Within r²SCAN ΔSCF on r²SCAN+rVV10 geometries, a surface Zn atom (bonded to 3 O, and to Cl of the adsorbate; 1.7 Å below the adsorbate-free surface's top heavy atom) beside reacted SiCl4 (split into Cl3Si (on O and Zn) and Cl (on Ga)) on clean surface of InGaZnO4 in the amorphous phase (adsorbate coverage of 0.86 per nm²) (remark: its lab check passed, but had no case like this; one small patch, and a learned potential made the glass; other products may be lower) is found to have a Zn 2p3/2 chemical shift referenced to the substrate's own Zn 2p3/2 line of 0.48 eV, an initial-state Zn 2p3/2 chemical shift referenced to the substrate signal of 0.42 eV and a final-state relaxation term in BE(Zn 2p3/2) − BE(substrate Zn 2p3/2) of 0.06 eV.
Within rev-vdW-DF2, an ordered monolayer of the carboxylic acid C13H26O2 (R-COOH → RCOO* + H*, R = dodecyl, H* on a surface anion) on clean monoclinic HfO2(001) (Γ = 3.79 molecules nm⁻², 1/cell) (remark: this kind of calculation missed its lab check; such tilts were far too large; includes a rearrangement of the surface) is found to have a tail-group tilt (from surface normal) of 49 deg.
O3/a-SiO2 with 4.1 surface Si-CH3 groups per nm² (undissociated, 0.69 molecules/nm²) was studied in RPBE-D3//r²SCAN+rVV10 (remark: not checked against measurements; one small patch, and a learned potential made the glass; at best metastable, as a reacted form is lower in r2SCAN+rVV10), where its adsorption energy (negative if bound) equals -0.21 eV.
Ca migration by the interstitial mechanism in wurtzite AlN (P63mc) (path: the lowest for long-range travel within one plane, charge +2) was studied in PBEsol (remark: not checked against measurements), where its lowest principal value of the elastic dipole difference, saddle point minus orientation-averaged ground state (positive = expansive) equals -6.5 eV, its ΔP2 (ΔP1 ≤ ΔP2 ≤ ΔP3), principal values of the saddle-point elastic dipole minus the orientation-averaged ground-state dipole, positive = expansive equals -6.2 eV and its max. principal value of the migration dipole tensor, transition state minus orientational average of the ground state (> 0 for expansion) equals 7.3 eV.